Computed values

When the (101) facet of Ta4VMn5 (space group P4/mmm) (11.7 Å thick) is calculated with DFT-PBEsol, the electronic density of states near the Fermi level (within about 0.2 eV) is 0.734 states/eV per atom.
We ran DFT-PBEsol on the (110) surface of NbW3 (space group Fm-3m) (4.5 Å film) and found that its electronic density of states near the Fermi level (within about 0.2 eV) is 1.029 states/eV per atom.
We ran DFT-PBEsol on the (10-10) facet of Ti4Ru (space group R-3m) (7.7 Å thick) and found that its electronic density of states near the Fermi level (within about 0.2 eV) is 1.353 states/eV per atom.
We ran hybrid DFT (HSE06) on the (11-20) surface of ZrTa2WC4 (space group R3m) (4.7 Å film) and found that its electronic density of states near the Fermi level (within about 0.2 eV) is 0.325 states/eV per atom.
When the (101) facet of TaIr4Al5 (space group P4/mmm) (8.7 Å thick) is calculated with r²SCAN+SOC, the electronic density of states near the Fermi level (within about 0.2 eV) is 0.394 states/eV per atom.
When a (001) film of ScTiIr (about 8 Å thick (on the ordered crystal's own axes), with La for the outermost Sc) is calculated with EV93, the electronic density of states near the Fermi level (within about 0.2 eV) is 0.963 states/eV per atom, the spin polarization ratio near the Fermi energy is -1.04 % and the maximum atom-resolved spin moment is 0.452 μ_B.
We ran r²SCAN+rVV10 on the (100) facet of YScAg4 (space group Cmmm) (7.6 Å thick) and found that its electronic density of states near the Fermi level (within about 0.2 eV) is 0.714 states/eV per atom.
When NaPoSe2 (space group I4_1/amd) is calculated with TM, the electronic density of states near the Fermi level (within about 0.2 eV) is 0.227 states/eV per atom.
When Au3Al2 (space group R-3m) is calculated with HISS, the electronic density of states near the Fermi level (within about 0.2 eV) is 0.282 states/eV per atom.
When the (101) facet of Hf4IrAs (space group P4/mcc) (6.3 Å thick) is calculated with MS-PBEl, the electronic density of states near the Fermi level (within about 0.2 eV) is 0.905 states/eV per atom.
When the (11-20) facet of CdSnAsSb (space group R3m) (6.7 Å thick) is calculated with MS-PBEl, the electronic density of states near the Fermi level (within about 0.2 eV) is 0.320 states/eV per atom.
We ran DFT (r2SCAN) on the (100) surface of Hf2Zn2Ga (space group P4/mbm) (9.6 Å film) and found that its electronic density of states near the Fermi level (within about 0.2 eV) is 0.540 states/eV per atom.